Calculated properties

[DD-RSH-CAM] GaAl7N8 in Cm, Li on Al's site, an ordered alloy, on the 2a site with 4 N neighbours at a mean 1.90 Å: closest lithium–nitrogen distance, charge state -1 = 1.96 Å, Li displacement from the ideal lattice site, charge state -1 = 0.23 Å, closest lithium–nitrogen distance, charge state -2 = 2.02 Å, Li displacement from the ideal lattice site, charge state -2 = 0.01 Å